DFT results

Na2GaMoF8 [Cmmm, #65] by r2SCAN+U -> effective density of states for holes at room temperature 1e+21 per cm³, ΔE to next VB (same spin) 0.00 eV, energy offset to the valence-band maximum of the other spin channel 2.83 eV
SrMg30NiO32 [P4/mmm] by r2SCAN+U -> effective density of states for holes at room temperature 3e+20 per cm³, ΔE to next VB (same spin) 0.11 eV, energy offset to the valence-band maximum of the other spin channel 0.49 eV
RbCrGeSe3 [P2_1/m, #11] by r2SCAN+rVV10 -> effective density of states for holes at room temperature 4.4e+19 per cm³, ΔE to next VB (same spin) 0.58 eV, energy offset to the valence-band maximum of the other spin channel 0.14 eV
Am2Zr2O7 [Fd-3m, #227] by r2SCAN -> effective density of states for holes at room temperature 5.3e+20 per cm³, ΔE to next VB (same spin) 0.00 eV, energy offset to the valence-band maximum of the other spin channel 2.30 eV
double perovskite yttrium nickel manganite by r2SCAN+U -> effective density of states for holes at room temperature 6e+19 per cm³, ΔE to next VB (same spin) 0.00 eV, energy offset to the valence-band maximum of the other spin channel 0.42 eV
CsNiFeF6 [Imma, #74] by r2SCAN+U -> effective density of states for holes at room temperature 1.6e+20 per cm³, ΔE to next VB (same spin) 0.27 eV, energy offset to the valence-band maximum of the other spin channel 0.09 eV
MnPaI6 [C2/m, #12] by r2SCAN+U+rVV10 -> effective density of states for holes at room temperature 2.6e+21 per cm³, ΔE to next VB (same spin) 1.03 eV, energy offset to the valence-band maximum of the other spin channel 1.17 eV
ordered Sr0.5Ca0.5CuF4 [I-4, #82] by r2SCAN -> effective density of states for holes at room temperature 2.5e+21 per cm³, ΔE to next VB (same spin) 0.00 eV, energy offset to the valence-band maximum of the other spin channel 0.24 eV
Mn(SO4)2 [R3] by r2SCAN+U -> effective density of states for holes at room temperature 1.5e+21 per cm³, ΔE to next VB (same spin) 0.00 eV, energy offset to the valence-band maximum of the other spin channel 0.02 eV
EuPdF6 [R-3] by r2SCAN -> effective density of states for holes at room temperature 3.9e+20 per cm³, ΔE to next VB (same spin) 0.28 eV, energy offset to the valence-band maximum of the other spin channel 1.38 eV
La3PuO4Cl4 [Pmm2] by r2SCAN -> effective density of states for holes at room temperature 8.2e+20 per cm³, ΔE to next VB (same spin) 0.05 eV, energy offset to the valence-band maximum of the other spin channel 2.78 eV
KGdP2O7·2H2O [P2_1/c, #14] by r2SCAN -> effective density of states for holes at room temperature 9e+20 per cm³, ΔE to next VB (same spin) 0.00 eV, energy offset to the valence-band maximum of the other spin channel 0.04 eV
Fr2TlMo3F12 [R-3m, #166] by r2SCAN+U -> effective density of states for holes at room temperature 2.5e+20 per cm³, ΔE to next VB (same spin) 0.21 eV, energy offset to the valence-band maximum of the other spin channel 0.31 eV
Sb2PoSe2 [R3m, #160] by r2SCAN+rVV10 -> effective density of states for holes at room temperature 3e+19 per cm³, energy separation ΔE to the next valence band 0.37 eV
RbK2GdNb2O8 [P-3m1] by r2SCAN -> effective density of states for holes at room temperature 1.3e+21 per cm³, ΔE to next VB (same spin) 0.00 eV, energy offset to the valence-band maximum of the other spin channel 0.00 eV
Mo13O33 [P1] by r2SCAN+U -> effective density of states for holes at room temperature 1.3e+20 per cm³, ΔE to next VB (same spin) 0.11 eV, energy offset to the valence-band maximum of the other spin channel 0.14 eV
La3Fe4CmO12 [Pm] by r2SCAN+U -> effective density of states for holes at room temperature 5.3e+19 per cm³, ΔE to next VB (same spin) 0.02 eV, energy offset to the valence-band maximum of the other spin channel 0.04 eV
Ni2Mn3Fe(PO4)6 [P1, #1] by r2SCAN+U -> effective density of states for holes at room temperature 1.9e+20 per cm³, ΔE to next VB (same spin) 0.72 eV, energy offset to the valence-band maximum of the other spin channel 0.84 eV
TiV3O8 [P1, #1] by r2SCAN+U -> effective density of states for holes at room temperature 2.1e+20 per cm³, ΔE to next VB (same spin) 0.42 eV, energy offset to the valence-band maximum of the other spin channel 2.18 eV
Sr3Gd4O9 [R3, #146] by r2SCAN -> effective density of states for holes at room temperature 2.9e+20 per cm³, ΔE to next VB (same spin) 0.05 eV, energy offset to the valence-band maximum of the other spin channel 0.05 eV
Rb3NpPu2S6 [C2/m, #12] by r2SCAN+rVV10 -> effective density of states for holes at room temperature 6.2e+19 per cm³, ΔE to next VB (same spin) 0.08 eV, energy offset to the valence-band maximum of the other spin channel 2.01 eV
ZnCrTeO6 [P-31c, #163] by r2SCAN -> effective density of states for holes at room temperature 2.7e+20 per cm³, ΔE to next VB (same spin) 0.04 eV, energy offset to the valence-band maximum of the other spin channel 0.88 eV
Ca3Nd2PuN6 [C2/m] by r2SCAN -> effective density of states for holes at room temperature 4.3e+19 per cm³, ΔE to next VB (same spin) 0.70 eV, energy offset to the valence-band maximum of the other spin channel 0.91 eV
MgV4O8 [Pm] by r2SCAN+U -> effective density of states for holes at room temperature 2.4e+20 per cm³, ΔE to next VB (same spin) 0.09 eV, energy offset to the valence-band maximum of the other spin channel 2.38 eV
CoPtF6 [P-31c, #163] by r2SCAN+U -> effective density of states for holes at room temperature 5.1e+20 per cm³, ΔE to next VB (same spin) 0.00 eV, energy offset to the valence-band maximum of the other spin channel 0.30 eV
Ac2NiCoO6 [R-3] by r2SCAN+U -> effective density of states for holes at room temperature 1.3e+20 per cm³, ΔE to next VB (same spin) 0.00 eV, energy offset to the valence-band maximum of the other spin channel 0.38 eV
Tl3Sc2VS6 [C2/m, #12] by r2SCAN -> effective density of states for holes at room temperature 7.9e+18 per cm³, ΔE to next VB (same spin) 0.30 eV, energy offset to the valence-band maximum of the other spin channel 0.02 eV
Ca2ScWO6 [P21/c] by r2SCAN+U -> effective density of states for holes at room temperature 7.7e+19 per cm³, ΔE to next VB (same spin) 0.09 eV, energy offset to the valence-band maximum of the other spin channel 2.65 eV
Cs2CeAs2O6 [C2/m, #12] by r2SCAN+rVV10 -> effective density of states for holes at room temperature 1.5e+20 per cm³, energy separation ΔE to the next valence band 0.45 eV
Tl2Cr2TeS6 [C2/m, #12] by r2SCAN -> effective density of states for holes at room temperature 2.6e+19 per cm³, ΔE to next VB (same spin) 1.08 eV, energy offset to the valence-band maximum of the other spin channel 0.70 eV
TlPb2NpBr8 [P2/m, #10] by r2SCAN+rVV10 -> effective density of states for holes at room temperature 6.3e+20 per cm³, ΔE to next VB (same spin) 0.05 eV, energy offset to the valence-band maximum of the other spin channel 1.02 eV
Cs2LiWF6 [Pmmn, #59] by r2SCAN+U -> effective density of states for holes at room temperature 1.1e+21 per cm³, ΔE to next VB (same spin) 0.00 eV